DFT results

1. trigonal Au2CaGa2Sc in No. 164: DFT-PBEsol formation energy -0.78 eV/atom